First-principles data

crystal, symmetry, case, functional, remark, result
HfZrO4, Pc, "W on Hf's site next to Y on Hf's site, polar orthorhombic phase, Hf and Zr in alternate (001) planes, charge +1", DFT (r2SCAN), such values missed their lab check, "O 1s binding energy shift relative to defect-free bulk in the initial-state approximation (single atom 3.0 Å from the defect centre) -0.02 eV; O 1s binding energy shift relative to defect-free bulk in the initial-state approximation (single atom 3.1 Å from the defect centre) -0.05 eV; O 1s binding energy shift relative to defect-free bulk in the initial-state approximation (single atom 3.2 Å from the defect centre) 0.70 eV; O 1s binding energy shift relative to defect-free bulk in the initial-state approximation (single atom 3.7 Å from the defect centre) 1.05 eV; O 1s binding energy shift relative to defect-free bulk in the initial-state approximation (single atom 3.8 Å from the defect centre) 0.14 eV; initial-state O 1s core-level binding-energy shift relative to the perfect crystal (single atom 3.9 Å from the defect center, lower value of the 2 inequivalent sites at that distance) -0.10 eV"
monoclinic ZrO2, -, "substitutional gold on the zirconium site (Au_{Zr}), defect charge of +1", DFT (r2SCAN), such values missed their lab check, O 1s binding energy shift relative to defect-free bulk in the initial-state approximation (single atom 2.9 Å from the defect centre) -0.46 eV; O 1s binding energy shift relative to defect-free bulk in the initial-state approximation (single atom 3.5 Å from the defect centre) 0.20 eV; O 1s binding energy shift relative to defect-free bulk in the initial-state approximation (single atom 3.7 Å from the defect centre) 0.23 eV; O 1s binding energy shift relative to defect-free bulk in the initial-state approximation (single atom 4.3 Å from the defect centre) 0.33 eV
corundum (Al2O3), -, "copper-lanthanum pair (Cu_{i}–La_{Al}), defect charge of +1", DFT (r2SCAN), such values missed their lab check, "ΔE_B(O 1s) relative to the perfect crystal (initial state, mean of 3 atoms 1.6 Å from the defect centre) 0.20 eV; ΔE_B(O 1s) relative to the perfect crystal (initial state, mean of 3 atoms 2.3 Å from the defect centre) 0.65 eV; ΔE_B(O 1s) relative to the perfect crystal (initial state, mean of 3 atoms 3.5 Å from the defect centre) -0.07 eV; ΔE_B(O 1s) relative to the perfect crystal (initial state, mean of 3 atoms 4.2 Å from the defect centre) 0.72 eV; ΔE_B(O 1s) relative to the perfect crystal (initial state, mean of 3 atoms 5.0 Å from the defect centre) 0.66 eV"
cubic Y2O3, Ia-3, "Al on Y's site next to N on O's site, charge +3, on the Y site with 6 O at 2.25 to 2.33 Å", DFT (r2SCAN), such values missed their lab check, O 1s binding energy shift relative to defect-free bulk in the initial-state approximation (single atom 2.0 Å from the defect centre) 2.97 eV; O 1s binding energy shift relative to defect-free bulk in the initial-state approximation (single atom 2.1 Å from the defect centre) 2.78 eV; O 1s binding energy shift relative to defect-free bulk in the initial-state approximation (single atom 2.3 Å from the defect centre) 1.29 eV; O 1s binding energy shift relative to defect-free bulk in the initial-state approximation (single atom 2.6 Å from the defect centre) 1.21 eV; O 1s binding energy shift relative to defect-free bulk in the initial-state approximation (single atom 3.0 Å from the defect centre) 1.28 eV; O 1s binding energy shift relative to defect-free bulk in the initial-state approximation (single atom 3.6 Å from the defect centre) 1.00 eV
monoclinic HfO2, P21/c, "C on O's site next to Y on Hf's site, charge +3, on the O site with 3 Hf at 2.04 to 2.14 Å", DFT (r2SCAN), such values missed their lab check, "initial-state ΔBE(O 1s) w.r.t. perfect crystal (one atom at r = 3.2 Å from defect center, 3rd highest value of 3 site types at this r) 0.59 eV; initial-state ΔE_B(O 1s) w.r.t. perfect crystal (one atom at r = 3.2 Å from defect center, 2nd highest value of 3 site types at this r) 0.69 eV; O 1s binding energy shift from the defect-free crystal in the initial-state approximation, for one atom 3.2 Å from the defect centre (highest value of 3 site types at this distance) 1.00 eV; O 1s binding energy shift relative to defect-free bulk in the initial-state approximation (single atom 3.3 Å from the defect centre) 0.59 eV; initial-state O 1s core-level binding-energy shift relative to the perfect crystal (single atom 3.7 Å from the defect center, lower value of the 2 inequivalent sites at that distance) 0.36 eV; initial-state O 1s core-level binding energy shift relative to the pristine crystal for an atom 3.7 Å from the defect center (higher value of 2 inequivalent site types at that distance) 0.77 eV"
monoclinic Ga2O3, -, "titanium-beryllium pair (Ti_{Ga}–Be_{Ga}), q = 0, 4-fold and 6-fold coordinated Ga sites, host Ga–O bond lengths 1.84–1.87 Å and 1.94–2.08 Å, respectively", DFT (r2SCAN), such values missed their lab check, "O 1s binding energy shift relative to defect-free bulk in the initial-state approximation (single atom 0.9 Å from the defect centre) 0.24 eV; O 1s binding energy shift relative to defect-free bulk in the initial-state approximation (single atom 2.0 Å from the defect centre) -0.52 eV; initial-state O 1s core-level binding-energy shift relative to the perfect crystal (single atom 2.4 Å from the defect center, lower value of the 2 inequivalent sites at that distance) 0.41 eV; initial-state O 1s core-level binding energy shift relative to the pristine crystal for an atom 2.4 Å from the defect center (higher value of 2 inequivalent site types at that distance) 0.53 eV; O 1s binding energy shift relative to defect-free bulk in the initial-state approximation (single atom 2.8 Å from the defect centre) -0.59 eV; O 1s binding energy shift relative to defect-free bulk in the initial-state approximation (single atom 2.9 Å from the defect centre) -0.63 eV"
tetragonal ZrSiO4, "I41/amd, no. 141", "vacancy-fluorine pair (V_{Zr}–F_{O}), defect charge of -1", DFT (r2SCAN), such values missed their lab check, "initial-state O 1s core-level binding energy shift relative to the pristine crystal, averaged over 2 atoms at 3.3 Å from the defect center (higher value of 2 inequivalent site types at that distance) -0.17 eV; ΔE_B(O 1s) relative to the perfect crystal (initial state, mean of 3 atoms 3.5 Å from the defect centre) -0.01 eV"
hexagonal La2O3, P-3m1, "Ge on La's site, charge -3", DFT (r2SCAN), such values missed their lab check, "O 1s binding energy shift relative to defect-free bulk in the initial-state approximation (single atom 2.2 Å from the defect centre) 0.08 eV; O 1s binding energy shift relative to defect-free bulk in the initial-state approximation (single atom 2.4 Å from the defect centre) 0.41 eV; O 1s binding energy shift relative to defect-free bulk in the initial-state approximation (single atom 2.7 Å from the defect centre) -0.61 eV; O 1s binding energy shift relative to defect-free bulk in the initial-state approximation (single atom 3.0 Å from the defect centre) -0.68 eV; O 1s binding energy shift relative to defect-free bulk in the initial-state approximation (single atom 3.3 Å from the defect centre) -0.55 eV; ΔE_B(O 1s) relative to the perfect crystal (initial state, mean of 2 atoms 3.4 Å from the defect centre) -0.54 eV"
ZnO, -, "silicon-silver pair (Si_{Zn}–Ag_{Zn}), defect charge of +1", DFT (r2SCAN), such values missed their lab check, O 1s binding energy shift relative to defect-free bulk in the initial-state approximation (single atom 3.7 Å from the defect centre) -0.24 eV
α-quartz SiO2, "P3221, no. 154", "potassium-gallium pair (K_{i}–Ga_{Si}), defect charge of 0", DFT (r2SCAN), such values missed their lab check, O 1s binding energy shift relative to defect-free bulk in the initial-state approximation (single atom 1.5 Å from the defect centre) -0.87 eV; O 1s binding energy shift relative to defect-free bulk in the initial-state approximation (single atom 1.6 Å from the defect centre) -0.77 eV; O 1s binding energy shift relative to defect-free bulk in the initial-state approximation (single atom 2.5 Å from the defect centre) -0.93 eV; Si 2p binding energy shift relative to defect-free bulk in the initial-state approximation (single atom 2.8 Å from the defect centre) -0.29 eV; Si 2p binding energy shift relative to defect-free bulk in the initial-state approximation (single atom 2.9 Å from the defect centre) -0.44 eV; O 1s binding energy shift relative to defect-free bulk in the initial-state approximation (single atom 3.0 Å from the defect centre) 0.11 eV
rhombohedral AlLaO3, "R-3c, no. 167", "vacancy-hafnium pair (V_{O}–Hf_{Al}), defect charge of +1", DFT (r2SCAN), such values missed their lab check, "ΔE_B(O 1s) relative to the perfect crystal (initial state, mean of 4 atoms 2.2 Å from the defect centre) 0.61 eV; O 1s binding energy shift relative to defect-free bulk in the initial-state approximation (single atom 3.0 Å from the defect centre) 0.60 eV; ΔE_B(O 1s) relative to the perfect crystal (initial state, mean of 2 atoms 3.3 Å from the defect centre) 0.23 eV; ΔE_B(O 1s) relative to the perfect crystal (initial state, mean of 2 atoms 3.4 Å from the defect centre) 0.23 eV"
wurtzite BeO, "P63mc, no. 186", "lithium-fluorine pair (Li_{Be}–F_{O}), defect charge of 0", DFT (r2SCAN), such values missed their lab check, "O 1s binding energy shift relative to defect-free bulk in the initial-state approximation (single atom 2.2 Å from the defect centre) -0.89 eV; ΔE_B(O 1s) relative to the perfect crystal (initial state, mean of 2 atoms 2.3 Å from the defect centre) -0.97 eV; ΔE_B(O 1s) relative to the perfect crystal (initial state, mean of 2 atoms 3.2 Å from the defect centre) 0.29 eV; ΔE_B(O 1s) relative to the perfect crystal (initial state, mean of 2 atoms 3.4 Å from the defect centre) 0.28 eV"